Simulation summary

Within CCSD(T)//ωB97X-D3(BJ), the gas-phase DEA reaction SOBr + e⁻ → SBr + O⁻ (remark: not checked against measurements) is found to have a thermochemical threshold energy at 0 K of 3.17 eV.
B on C's site next to O on C's site in 4H-SiC (P63mc) (4H polytype, charge -1, on the C site with 4 Si at 1.89 Å, atom: B with 4 Si at 1.92 to 1.99 Å, part of the defect) was studied in r2SCAN ΔSCF (remark: such values missed their lab check, which had only other elements), where its core-level B 1s binding-energy shift (relative to B on Si's site at charge -1) equals -3.56 eV, its initial-state part of the B 1s shift (relative to B on Si's site at charge -1) equals -3.26 eV and its final-state (screening) part of the B 1s shift (relative to B on Si's site at charge -1) equals -0.30 eV.
Within transition-state theory on rev-vdW-DF2//r2SCAN+rVV10, the reaction [C2H5S]* + HfCp(NMe2)3 → NMe2* + [C2H5S]Hf(C5H5)(NMe2)2 (HfCp(NMe2)3 = (cyclopentadienyl)tris(dimethylamido)hafnium) at a full inhibitor layer of diethyl sulfide (bound by Et2S → C2H5S* + C2H5*; 2.7 per nm²) on clean (110) facet of W (surface cell area 1.48 nm², p = 10 Pa) (remark: not checked against measurements; from a constrained structure, not a true saddle; the final products' energy is unknown; with estimated vibrations) is found to have a log10 of the net rate per site in s⁻¹, ignoring competing reactions (150 °C) of -32.0, a log10 of the net rate per site in s⁻¹, ignoring competing reactions (250 °C) of -27.2 and a log10 of the net rate per site in s⁻¹, ignoring competing reactions (350 °C) of -24.0.
Within DFT-r2SCAN, wurtzite-type Al₀.₇₅Sc₀.₂₅N containing Zr at 6.25% of cation sites and charge-balancing cation vacancies at 2.08% of cation sites ((0001)-oriented film at -3% biaxial strain, single Al₃₂Sc₁₂Zr₃N₄₈ special quasirandom structure) (remark: the same calculation in r2SCAN+rVV10 missed its lab check) is found to have an optical permittivity perpendicular to c of 5.01 and an optical permittivity along c of 5.25.
Within r2SCAN on r2SCAN+rVV10 geometries, the reaction Si-O + H2 → Si-H + H-O of one molecule with one Si-O bond in a-SiO₂ (one representative site, d(Si–O) = 1.63 Å, ∠Si–O–Si = 142°, attacked Si bound to 4 O, leaving O to 2 Si) (remark: barely checked against measurements; a learned potential made the glass; probably about 0.2 eV too low, to judge by coupled cluster on molecules) is found to have a transition-state energy (relative to the free gas and the empty glass) of 2.78 eV and an activation barrier (from the molecule's lowest state beside the bond) of 2.82 eV.
the gas-phase reaction BMe2(dmae) → BMe2 + dmae (dmae: 2-dimethylaminoethoxo) was studied in ωB97M-V//PBE0-D3(BJ) in PySCF (remark: not checked against measurements), where its bond dissociation enthalpy at 298 K equals 584.4 kJ/mol.
Within ωB97X-D3(BJ), the gas-phase reaction HfCpCl3 + Si(OCH3)(OSiH3)3 → Hf(CH3O)CpCl2 + SiCl(OSiH3)3 (second reactant: a molecular model of a methoxy group; surface modeled: silica) is found to have a Hf-Cl distance (reacting bond in the first reactant) of 2.35 Å, a Hf-Cl Mayer bond order (reacting bond in the first reactant) of 1.10, a Hirshfeld charge on the Hf in the first reactant of 0.56 e, a Si-O distance (reacting bond in the second reactant) of 1.62 Å, a Si-O Mayer bond order (reacting bond in the second reactant) of 1.24 and a Hirshfeld charge on the Si at the reaction site in the second reactant of 0.6 e.
Within r2SCAN+rVV10 with HSE06 band edges, interstitial Ni in zinc-blende GaSb (F-43m) (remark: a lower state may be missing; a further charge may be stable) is found to have an only stable charge of 0.00 e.
an α-In2Se3-type monolayer of In2Se3 (at -2% biaxial strain, uniform polarization reversal at fixed lattice, starting with the fourfold metal below and sixfold above, s is the path length over all atoms) was studied in r2SCAN+rVV10 (remark: not checked against measurements), where its height of the middle anion above the metals' mean at s = 0.4 Å equals 0.38 Å, its height of the middle anion above the metals' mean at s = 0.76 Å equals 0.35 Å, its height of the middle anion above the metals' mean at s = 1.15 Å equals 0.29 Å, its height of the middle anion above the metals' mean at s = 1.59 Å equals 0.20 Å, its height of the middle anion above the metals' mean at s = 1.98 Å equals 0.11 Å and its height of the middle anion above the metals' mean at s = 2.5 Å equals 0.00 Å.
the Ta (bcc) Sigma 11 CSL grain boundary (symmetric tilt, plane (332), rotation axis [11̄0]) was studied in DFT-PBEsol (remark: the same calculation in r2SCAN missed its lab check), where its grain boundary energy equals 1.274 J/m².
Within DFT-HSE06, interstitial H near the interface of orthorhombic Hf0.5Zr0.5O2(100) on amorphous SiO2 (4.1 Å into the orthorhombic Hf0.5Zr0.5O2 from interface 1, bonded to 1 O at charge +1, bonded to 1 Hf + 1 Zr at charge -1) (remark: one site in one model; this method missed its lab check) is found to have a transition level above valence band of orthorhombic Hf0.5Zr0.5O2 (+1/-1) of 3.91 eV, a transition level below conduction band of orthorhombic Hf0.5Zr0.5O2 (+1/-1) of 1.66 eV, a transition level above valence band of amorphous SiO2 (+1/-1) of 4.53 eV and a transition level below conduction band of amorphous SiO2 (+1/-1) of 2.94 eV.
Within DFT (LDA), anatase-phase TiO₂ (C2/m phase under +1% (101) epitaxial strain, crystallographic axes of ideal anatase) (remark: the same calculation in PBEsol on the r2SCAN+rVV10 structure missed its lab check) is found to have an optical permittivity along a of 6.99, an optical permittivity along b of 6.80 and an optical permittivity along c of 6.30.
Within LAK on r2SCAN geometries, an O atom (neighbours In at 2.03 Å (which has 5 O), In at 2.09 Å (5 O), In at 2.19 Å (6 O); 2.68 Å from the defect) at an O vacancy (charge +2; the missing O was bonded to 3 In and 1 Ga; nearest metals Ga at 2.1 Å, In at 2.5 Å, In at 2.5 Å, In at 2.6 Å and Zn at 2.8 Å) in amorphous In-Ga-Zn-O (In:Ga:Zn = 4:1:1) (remark: such values missed their lab check; a learned potential made the glass) is found to have a quadrupole coupling C_Q of ¹⁷O of 4.91 MHz and a field-gradient asymmetry η of 0.61.
Within PBE0-D3(BJ), gaseous InCl(OH)2 is found to have a dipole moment of 0.80 D, a HOMO energy of -9.06 eV, a theoretical HOMO-LUMO gap of 6.71 eV, a zero-point energy of 72.1 kJ/mol, a standard entropy at 298 K of 341 J/(mol K) and a harmonic wavenumber of the strongest infrared band of 314 cm-1.
A Ga atom (bonded to 5 O; 3.03 Å from the defect) at an O vacancy (charge 0; the missing O was bonded to 2 In, 1 Ga and 1 Zn; nearest metals Ga at 1.5 Å, In at 1.9 Å, Zn at 2.0 Å, In at 2.6 Å and Ga at 3.0 Å) in amorphous In-Ga-Zn-O (In:Ga:Zn = 3:1:2) was studied in HSE06 on r2SCAN geometries (remark: such values missed their lab check; a learned potential made the glass), where its quadrupole coupling C_Q of ⁷¹Ga equals 11.6 MHz.
Within unimolecular rate theory on ωB97M(2)//PBE0-D3(BJ), gaseous ScCl3 (10 Pa in 100 Pa of N2) (remark: the same calculation in ωB97M-V missed its lab check on main-group rates; the vapour is mostly oligomers, which may decompose faster; faster routes may be missing) is found to have a log10 of an upper bound on the total one-step unimolecular decomposition rate by way of monomers in s⁻¹ (100 °C) of -62.5, a log10 of an upper bound on the total one-step unimolecular decomposition rate by way of monomers in s⁻¹ (200 °C) of -45.2, a log10 of an upper bound on the total one-step unimolecular decomposition rate by way of monomers in s⁻¹ (300 °C) of -33.9 and a log10 of an upper bound on the total one-step unimolecular decomposition rate by way of monomers in s⁻¹ (400 °C) of -26.1.
rhombohedral Sr₅Al₉ (R3̄m, No. 166) (r²SCAN geometry) was studied in DFT-r2SCAN, where its ballistic conductance per area (across the (0001) plane) equals 0.131 ×10¹⁵ S/m², its ballistic conductance per area (across the (10-10) plane) equals 0.349 ×10¹⁵ S/m², its ballistic conductance per area (across the (11-20) plane) equals 0.354 ×10¹⁵ S/m² and its ballistic conductance per area (across the (10-11) plane) equals 0.347 ×10¹⁵ S/m².
Within HSE06 on r2SCAN geometries, a Zn atom (neighbours O at 1.99, 2.02 and 2.04 Å; H at 1.62 Å; nearest metal In at 2.90 Å; 1.62 Å from the defect) at an O vacancy holding one H (charge +1; as H on metal; the missing O was bonded to 3 In and 1 Zn; nearest metals Zn at 1.8 Å, In at 2.1 Å, In at 2.3 Å, In at 2.6 Å and In at 3.4 Å) in a-InZnO (In:Zn = 2:1) (remark: such values missed their lab check; a learned potential made the glass; the sign means little, as η is near 1) is found to have a quadrupole coupling C_Q of ⁶⁷Zn of -21.4 MHz and a field-gradient asymmetry η of 0.90.
Within rev-vdW-DF2//r2SCAN+rVV10, the reaction HfCp(NMe2)3 → Hf(C5H5)(NMe2)2* + NMe2* (HfCp(NMe2)3 = (cyclopentadienyl)tris(dimethylamido)hafnium) at a full inhibitor layer of hexanethiol (bound by HexSH → C6H13S* + ½ H2; 6.1 per nm²), less one molecule per cell, on bare Cu(111) (1.48 nm² cell) (remark: not checked against measurements; a lower path may exist; a surface atom is drawn up, over an unknown barrier; from a constrained structure, not a true saddle; the inhibitors move aside, over an unknown barrier) is found to have a transition-state energy (relative to the separated reactants) of 7.36 eV, an activation barrier (from the adsorbed state) of 7.89 eV and a shift of the transition-state energy by the inhibitor (inhibited less uninhibited surface, each at its best site) of 7.56 eV.
Within r2SCAN+rVV10, a surface O atom (bonded to 3 Ti, and to Al of the adsorbate; 0.1 Å above the adsorbate-free surface's top heavy atom) beside intact adsorbed AlCl3 on fully oxygen-covered TiN(111), with the O adatoms extending the N sublattice and a third of them carrying H (coverage 1.08 × 10¹⁴ cm⁻²) (remark: an idealized termination) is found to have a shortest bond length O-Ti of 2.12 Å, a longest bond length O-Ti of 2.13 Å and a bond length O-Al (to the adsorbate) of 1.81 Å.
the reaction SiHCl* → SiH* + Cl* on Mo(321) was studied in rev-vdW-DF2, where its Si-Cl distance in the transition state (breaking bond) equals 2.34 Å, its magnitude of the transition state's imaginary frequency (rigid slab) equals 61 cm-1, its net Bader charge on the adsorbate in the transition state equals -0.70 e and its zero-point correction to the forward barrier equals -0.02 eV.
Within PBEsol ΔSCF on r2SCAN geometries, a nitrogen–gallium divacancy (V_N–V_Ga) in hexagonal GaN (charge 0, atom: N with 3 Ga at 1.85 to 1.86 Å, 2.1 Å from the defect) (remark: such values missed their lab check) is found to have a core-level N 1s binding-energy shift (relative to the perfect crystal) of -1.50 eV.
Within transition-state theory on r2SCAN+rVV10, the reaction N-H* + Ru(tmm)(CO)3 → N-Ru(CO)3(tmm·H)* (Ru(tmm)(CO)3 = tricarbonyl(trimethylenemethane)ruthenium) at a full inhibitor layer of benzenethiol (bound by PhSH + NH2* → C6H5S* + NH3; 3.4 per nm²), less one molecule per cell, on amorphous Si3N4 with 4.3 NH2 and 4.3 NH per nm² (1.16 nm² cell, gas at 10 Pa) (remark: not checked against measurements; its edge-sharing tetrahedra may be unusually reactive; one patch of a glass that a learned potential made; the slab has a lower form; with estimated vibrations) is found to have a Arrhenius activation energy of the reaction from the adsorbed state (250 °C) of 1.38 eV, a log10 of the prefactor of the reaction from the adsorbed state in s⁻¹ (250 °C) of 13.2, a log10 of the rate constant of the reaction from the adsorbed state in s⁻¹ (250 °C) of -0.2, a log10 of the reverse rate constant in s⁻¹ (250 °C) of 5.6 and a log10 of the forward rate per site in s⁻¹, ignoring the reverse reaction (250 °C) of -9.6.
Within r2SCAN+rVV10, a C atom (bonded to F and 2 C, and to Ir of the surface; one of 2 alike) of intact adsorbed hexafluorobutadiene on (111) surface of iridium with 25% of its fcc hollows occupied by oxygen in a 2×2 superstructure (coverage 0.98 × 10¹⁴ cm⁻²) (remark: at best metastable, as a reacted form is lower; a bond of the surface opens) is found to have a bond length C-F of 1.36 Å, a shortest bond length C-C of 1.43 Å, a longest bond length C-C of 1.53 Å, a bond length C-Ir (to the surface) of 2.10 Å and a height above the adsorbate-free surface's top heavy atom of 1.0 Å.